Crystal  Space group  System  Method  Remark  Result
gas-phase dissociative ionization e⁻ + TiCpCl → TiCp + Cl⁺ + 2 e⁻  -  -  PBE0-D3(BJ)//ωB97X-D3(BJ)  not checked against measurements; a ground state's spin is unsure  0 K thermochemical threshold energy 18.41 eV
rearranged form of α-cristobalite SiO2(101) with NH2, after replacing 0.6 NH2 per nm² by Cl  -  1.63 nm² surface cell  r²SCAN+rVV10  from a provisional projection; the surface is metastable, as it has a lower form  mean ICOHP for Cl-Si pairs where the added Cl binds to 1 Si -7.83 eV; ⟨ICOBI⟩(Cl–Si), added Cl, CN_Si = 1 0.86
dissociation of an isolated BCl(AsH₃) molecule into B(AsH₃) and Cl⁻ upon capture of a free electron  -  -  r²SCAN-D4//ωB97X-D3(BJ)  not checked against measurements; the neutral has a lower form  0 K thermochemical threshold energy 1.28 eV
CsCl-type ScAg  -  -  r²SCAN+SOC  not checked against measurements  electron-phonon mass enhancement parameter λ 0.395; transport e-ph coupling strength λtr 0.506; logarithmic mean phonon energy, ω_log 10.1 meV
reaction cyclo[CH2CH2CH2CH2CH2CH2]* → cyclo[CH2CH2CH2CH2CH2CH]* + H* on Mo/N-terminated β-Mo2N(001)  -  -  r²SCAN+rVV10//rev-vdW-DF2  the same calculation in rev-vdW-DF2 missed its lab check  transition-state energy relative to the adsorbed reactant 0.73 eV; transition-state level on the energy profile, with the gas-phase reactant as zero -0.09 eV
amorphous indium gallium oxide (In:Ga = 1:5 in atomic ratio) with interstitial chlorine  -  site with chloride when q = -1, Cl–Ga bond lengths 2.27 and 2.60 Å, n-type limit with EF at the CBM, vs. 1/2 Cl₂  r2SCAN meta-GGA  a learned potential made the glass; not checked against measurements; one site in one model  E_f (q = -1) -0.27 eV
gas-phase reaction AsEt3 + HF → AsEt2F + C2H6  -  -  CCSD(T)//PBE0-D3(BJ)  not checked against measurements; the barrier from the reactants' complex may be much higher  enthalpy of activation at 298 K (one step, relative to separated reactants) 214.7 kJ/mol
the gas-phase reaction MoCl(NH2)4 → MoCl(NH2)3 + NH2  -  -  PBE0-D3(BJ)  -  Mo-N bond length to the leaving ligand in the reactant 1.946 Å; sum of Wiberg-Mayer bond orders to the leaving ligand 1.00; relaxed force constant of the dissociating bond 299 N/m; net Bader charge on the leaving group in the reactant -0.43 e; ΔE_elec for dissociation into unrelaxed fragments 335 kJ/mol
Pca2_1 HfO₂ (010) slab in vacuum (6 cation layers)  -  polar axis: c, biaxial strain: +1.5%, adsorbates: none  LDA on r²SCAN+rVV10 geometries  not checked against measurements; it may have no barrier to the lower form; only metastable  E_surf (mean of both faces, relative to the equally strained crystal) 2.0 J/m2; E_rel (ref. bulk m-phase, P21/c, at zero strain) 661.7 meV per cation; magnitude of the vacuum potential step across the slab 0.00 eV
indium gallium zinc oxide  P2/m  Mg_{Zn}–Fᵢ complex, Ga and Zn ordered in rows, charge 0, spin 1/2, about C1 symmetry, nucleus: F with 1 Ga at 1.85 Å and 1 Mg at 1.88 Å, part of the defect, 2.26 Å from the atom with the most spin  r²SCAN on HSE06 geometries  a lower, rearranged state exists  net spin within the atom's Voronoi cell 0.035 electrons
conversion of surface-bound SiCl₂OC(CH₃)(CHC(CH₃)(O)) to surface-bound SiClOC(CH₃)(CHC(CH₃)(O)) plus one Cl adatom on the silicon-terminated (011) face of PtSi (b the shortest axis, c the longest)  -  -  r²SCAN+rVV10//rev-vdW-DF2  the same calculation in rev-vdW-DF2 missed its lab check; the barrier may be far too high, as the path may not begin at the reactant's lowest pose  transition-state energy relative to the adsorbed reactant 0.49 eV
HfO₂ in the tetragonal P42/nmc phase with 6.25% yttrium and 6.25% tantalum substitution on the cation sublattice  -  lattice-matched to the polar phase's (001) plane under -2% biaxial strain, own minimum-energy orientation, cation disorder from a single Hf₂₈Y₂Ta₂O₆₄ SQS  r2SCAN meta-GGA  the same calculation in r2SCAN+rVV10 missed its lab check; the tetragonal cell is distorted, and is tetragonal only on average  average clamped static dielectric constant 31.4; static εr normal to the film (constant strain, C4 axis along the film normal) 19.1; lowest principal clamped static permittivity ε^S 18.9; intermediate principal value of the clamped static dielectric tensor 31.3; maximum principal value of the clamped static dielectric tensor (constant strain) 44.1